Q: What does DFT-LDA give for the point defect B_C in Hf₄C₃N in Pm-3m (1 in 12)?
A: The length of lattice vector a is 4.560 Å, the mean distance between the dopant and its 6 nearest neighbours is 2.307 Å and the relative change in mean atomic volume is 0.627 %.

Q: What does PBE+D3(BJ) give for the point defect Sb_S (next to 3 Nb) in NbSnS₂Se₂ in P3m1 (1 in 8)?
A: The length of lattice vector a is 3.589 Å, the unit-cell parameter c is 11.77 Å, the mean distance between the dopant and its 3 nearest neighbours is 2.848 Å and the relative change in mean atomic volume is 0.888 %.

Task: estimate the DFT (PBE) result for the point defect Sc_In in InGa₃Al₂N₆ in P-4m2 (1 in 4).
Answer: length of lattice vector a 3.229 Å, unit-cell parameter c 13.77 Å, mean distance between the dopant and its 4 nearest neighbours 2.079 Å and relative change in mean atomic volume -0.437 %

Task: estimate the DFT (PBEsol) result for the point defect As_Si (site 2 of 5) in GeSi₅ in Pmma (1 in 40).
Answer: length of lattice vector a 3.879 Å, unit-cell edge length b 3.890 Å, unit-cell parameter c 16.36 Å, mean distance between the dopant and its 4 nearest neighbours 2.460 Å and relative change in mean atomic volume 0.080 %

Q: What does DFT (PBE) give for PtPdMg₂ in C2/m?
A: The length of lattice vector a is 8.551 Å, the unit-cell edge length b is 3.012 Å, the unit-cell parameter c is 5.272 Å, the mass per unit volume is 8.736 g/cm^3, the average nearest-neighbour interatomic distance is 2.723 Å and the lattice parameter β (conventional cell) is 101.4 °.

Task: estimate the DFT (PBE) result for the point defect Cl_Se in AgSbSeTe in P3m1 (under -2% of biaxial strain in the (0001) plane, 1 in 9).
Answer: length of lattice vector a 4.151 Å, unit-cell parameter c 7.211 Å, mean distance between the dopant and its 6 nearest neighbours 3.132 Å and relative change in mean atomic volume 1.668 %

Task: estimate the DFT (PBE) result for the point defect Al_Zn in MgZnO₂ in R3m (under +3% of biaxial strain in the (0001) plane ({111} on the underlying cubic axes), 1 in 7).
Answer: length of lattice vector a 3.369 Å, unit-cell parameter c 15.58 Å, mean distance between the dopant and its 4 nearest neighbours 1.826 Å and relative change in mean atomic volume -0.050 %

Q: What does r2SCAN meta-GGA give for GaAl2As3 in P3m1?
A: The length of lattice vector a is 4.013 Å, the unit-cell parameter c is 9.824 Å, the mass per unit volume is 4.223 g/cm^3, the average nearest-neighbour interatomic distance is 2.455 Å and the separation of the closest pair of atoms is 2.454 Å.